Task: estimate the r2SCAN meta-GGA result for YCu₃Pt₄O₁₂ (Im3̄).
Answer: C11 313 GPa, C12 182 GPa and C44 43.8 GPa